Computed values

When the reaction AsH2C(CH3)3(g) → AsHC(CH3)3* + H* (dissociative adsorption) at two neighbouring rebonded atoms at a step's foot (bare Si and bare Si) on clean Si(001)-(2×1) with rebonded SB steps (4.73 nm² surface cell) is calculated with RPBE//r2SCAN+rVV10 (remark: not checked against measurements; other bonds change too; the steps were kept buckled, though a level form with spins is lower in some methods), the adsorption energy of the reactant before it reacts (negative values mean binding) is -0.63 eV.
When the reaction O-SiH(NMe2)2* + OH → O-Si(NMe2)2(OH)* + H (ligand's substitution by a radical; following O-H* + SiH(NMe2)3 → O-SiH(NMe2)2* + HNMe2; the grafted Si is bonded to one O of the surface) on hydroxylated (101) surface of α-cristobalite SiO2, 4.9 OH nm⁻², all single silanols (1.63 nm² surface cell) is calculated with ωB97M-V//r2SCAN+rVV10 (remark: not checked against measurements; the surface has already gained unpaired spins), the adsorption energy of the reactant before it reacts (negative values mean binding) is -1.42 eV.